When reacted HfCp(NMe2)3 (split into C11H22HfN3 (on N and Si) and H (on N)) on bare (0001)-oriented β-Si3N4 surface (surface coverage 0.67 nm⁻²) is calculated with r²SCAN on r²SCAN+rVV10 geometries (remark: the surface is metastable, as it has a lower form; other products may be lower), the shift of the vacuum level by the adsorbate (relative to the adsorbate-free surface) is -1.59 eV.

We ran r²SCAN on r²SCAN+rVV10 geometries on intact adsorbed BuPO3H2 on amorphous SiO2 with 4.1 F atoms/nm² (surface coverage 0.69 nm⁻²) (remark: one small patch, and a learned potential made the glass; the surface is metastable, as it has a lower form) and found that its shift of the vacuum level by the adsorbate (relative to the adsorbate-free surface) is -0.80 eV.

We ran r²SCAN on r²SCAN+rVV10 geometries on intact adsorbed SiH2I2 on hydroxylated monoclinic ZrO2(-111), with 4.5 bridging OH per nm² (coverage 0.75 per nm²) (remark: at best metastable, as a reacted form is lower; a bond of the surface opens) and found that its shift of the vacuum level by the adsorbate (relative to the adsorbate-free surface) is 1.29 eV.

We ran r²SCAN on r²SCAN+rVV10 geometries on the adsorbed product of the step O-H* + SiH3(NiPr2) → O-SiH3* + HNiPr2 on hydroxylated α-Al2O3(0001) (5.1 terminal OH/nm², 5.1 bridging OH/nm²) (surface coverage 0.73 nm⁻²) (remark: the product may have lower forms) and found that its shift of the vacuum level by the adsorbate (relative to the adsorbate-free surface) is 0.14 eV.